DFT results

Crystal; Symmetry; Theory; Result
Zn2Au3Sr3; Cmcm; r²SCAN; "average net Bader charge per Sr atom 1.36 e; average net Bader charge per Au atom -1.32 e; average net Bader charge per Zn atom -0.05 e"
Zn3NiTi; Pm-3m; r²SCAN; "average net Bader charge per Ti atom 1.31 e; average net Bader charge per Ni atom -0.60 e; average net Bader charge per Zn atom -0.23 e"
Al3FeZn2O8; R-3m; r2SCAN+U; "average net Bader charge per Zn atom 1.34 e; average net Bader charge per Fe atom 1.92 e; average net Bader charge per Al atom 2.58 e; average net Bader charge per O atom -1.54 e"
double perovskite OsCa3O6; -; r²SCAN; "average net Bader charge per Ca atom 1.59 e; average net Bader charge per Os atom 2.56 e; average net Bader charge per O atom -1.22 e"
TiPd3In; C2/c; r²SCAN; "average net Bader charge per Ti atom 1.48 e; average net Bader charge per Pd atom -0.66 e; average net Bader charge per In atom 0.49 e"
ordered Mg7Hf0.5Zr0.5; Pm; r²SCAN; "average net Bader charge per Mg atom 0.57 e; average net Bader charge per Hf atom -4.85 e; average net Bader charge per Zr atom -2.16 e"
ZnCu4La2Si3; P-4m2; r²SCAN; "average net Bader charge per La atom 1.52 e; average net Bader charge per Cu atom -0.41 e; average net Bader charge per Zn atom 0.00 e; average net Bader charge per Si atom -0.46 e"
AlGa6Zn2; R3; r²SCAN; "average net Bader charge per Zn atom -0.15 e; average net Bader charge per Ga atom -0.13 e; average net Bader charge per Al atom 1.07 e"